DFT results

Compound, System, Theory, Remark, Result
"Ni_4 supported on CH3-passivated Si(111), every top-layer Si atom capped by a single CH3", adsorbed without reacting with the surface, GGA-PBEsol, the same calculation in r2SCAN+rVV10 missed its lab check; may include a change of the surface itself; an atom lies within the surface; the flat form isn't level, energy of the heaped or upright form less the flat-lying form 0.46 eV
alpha-germanium, "complex formed by substitutional silicon and a fluorine interstitial, at the measured lattice, charge +1, atom: Si with 1 F at 1.69 Å and 3 Ge at 2.38 Å, part of the defect", r2SCAN ΔSCF, such values missed their lab check; one k-point can split like atoms by about 0.3 eV; the frozen core may make Si's shifts 10 to 20% too large, "Si 2p binding energy minus that of silicon substituting for germanium in charge state 0 1.25 eV; initial-state component of the Si 2p XPS chemical shift, referenced to silicon substituting for germanium in the 0 charge state 1.03 eV; final-state relaxation contribution to the Si 2p BE shift (reference: Si on the Ge sublattice at charge 0) 0.22 eV"
bilayer of H-WSTe (S-W-Te from the bottom) on WSe2 midway between AbA BcB and AbA CaC stacking, "stacking listed bottom to top, anions in uppercase, layers strained to a common in-plane lattice constant", r2SCAN+rVV10, not checked against measurements, ΔE_tot w.r.t. AbA BcB stacking 18.98 meV per unit cell; interlayer gap Δz between the interfacial atomic planes 3.255 Å; potential step (top vacuum minus bottom vacuum) 1407.6 mV
initially bare amorphous InGaZnO4 surface at an adsorbed HF coverage of 6.0 nm⁻², 1.16 nm² supercell, r2SCAN+rVV10, "a rebuilt layer, which a real surface needn't reach; one patch of a glass that a learned potential made", mean Bader charge (added F bonded to 1 In and 1 Zn) -0.77 e; mean F-In bond length (added F bonded to 1 In and 1 Zn) 2.099 Å; mean F-Zn bond length (added F bonded to 1 In and 1 Zn) 2.096 Å
gaseous GeFBr⁻, "doublet, anion of: bromofluorogermylene", ωB97X-D3(BJ), -, ZPVE 0.057 eV
OH-terminated amorphous SiO2 (4.1 OH nm⁻²), "O atom (in a molecule with no bond to the surface; bonded to H and C; donating an H bond to O) of intact adsorbed CF3COOH, at a coverage of 0.69/nm²", PBEsol ΔSCF on r2SCAN+rVV10 geometries, "its lab check passed, but had no case like this; one small patch, and a learned potential made the glass; the surface is metastable, as it has a lower form", "E_B(O 1s) (adsorbate-free surface E_vac = 0, calibrated to one experimental line) 540.00 eV; O 1s core-level shift with respect to the substrate line 1.84 eV"
CH3CH(CH3)O + N2H4 → CH3CH(CH3)OH + NH2NH reaction with all species adsorbed on N/Ti-terminated TiN(100), -, harmonic transition-state theory on optB88-vdW//rev-vdW-DF2, the same calculation in rev-vdW-DF2 missed its lab check on barriers, "log10 of the reverse rate constant in s⁻¹ at 300 °C, per site at unit coverages 13.1"
cleavage of the CBr2–Cl bond in gas-phase CClBr2, -, ωB97M-V//ωB97X-D3(BJ), not checked against measurements, ΔE_diss(0 K) 2.97 eV